α-quartz SiO2 (P3221), As on Si's site next to Ga on Si's site, in its lowest form at each charge; HSE06 hybrid DFT (remark: not checked against measurements); Ω_rel for q = +1 with EF at the valence-band maximum 0.6 Å³; defect relaxation volume in charge state +1 at EF = E_CBM 17.4 Å³
tetragonal hafnium silicate (#141), Ni_i center; HSE06 hybrid DFT (remark: a lower state may be missing; less sure for a partly filled d or f shell; the carriers may be the host's own; a charge may not be stable; the host's gap may be too narrow; this method missed its lab check); (2−/4−) thermodynamic transition level above the valence band edge 6.85 eV; (2−/4−) thermodynamic transition level below the conduction band edge 0.40 eV
CH3C(CH2)CH2 on the (101) face of Al/Cu-terminated θ-CuAl2; RPBE//rev-vdW-DF2 (remark: the same calculation in rev-vdW-DF2 missed its lab check; the surface itself rearranges); E_f (vs. CH4(g), H2(g)) 4.27 eV
amorphous In-Zn oxide (In:Zn = 5:1), In atom (bonded to 5 O; 3.49 Å from the defect) at two interstitial H from a split H2 (charge 0; as one H on metal and a hydroxyl; the metals nearest to either H are In at 1.8 Å, Zn at 2.3 Å, In at 2.6 Å, In at 2.8 Å and In at 3.2 Å); LAK on r2SCAN geometries (remark: such values missed their lab check, which had only other elements; a learned potential made the glass); ¹¹⁵In nuclear quadrupole coupling constant (C_Q) 184 MHz
Zr in place of one Pd atom 3.9 Å below the Pd(100) surface; r2SCAN+rVV10 on rescaled rev-vdW-DF2 geometries (remark: the same calculation in rev-vdW-DF2 missed its lab check on pure metals); formation energy of substitutional Zr on the Pd site (referenced to the elemental solids) -4.10 eV
the reaction CH2OH* → CHOH* + H* on Al/Ru-terminated RuAl(110); harmonic transition-state theory on optB88-vdW//rev-vdW-DF2 (remark: the same calculation in rev-vdW-DF2 missed its lab check on barriers); log10 of the forward rate constant in s⁻¹ at 200 °C 12.7; log10 of the forward rate constant in s⁻¹ at 300 °C 12.8; log10 of the forward rate constant in s⁻¹ at 400 °C 12.8; 300 °C reverse rate constant per site at unit coverages, log10(k/s⁻¹) 6.9
monoclinic HfO2 (P21/c), Nb on Hf's site next to Si on Hf's site, charge -2, spin 1/2, about C1 symmetry, nucleus: Si with 3 O at 1.65 to 1.70 Å, part of the defect, 3.71 Å from the atom with the most spin; PBEsol on HSE06 geometries (remark: may be spin-contaminated); N↑ − N↓ in the atom's Voronoi cell -0.523 electrons
thermal ALD of Al3Ti on Al-terminated Al3Ti(110) from Ti(CH3)Cl3, then AlH(CH3)2, doses: 10 Pa for 2 s then 100 Pa for 10 s, with 5 s purges; a mean-field microkinetic model on rev-vdW-DF2 (worse than guessing on published processes) (remark: this model missed its lab check; growth from the precursor alone may be false; the model has no sink for the precursor's carbon, so any that stays limits growth; saturation is unsure, as dense layers rebuild the surface; the cycles deposit an excess of the co-reactant's metal, off the film's composition, with solid C favoured; the co-reactant alone keeps depositing its own metal); net growth per cycle of aluminum at a deposition temperature of 100 °C 81 atoms/nm²; net growth per cycle of titanium at a deposition temperature of 100 °C 1.7 atoms/nm²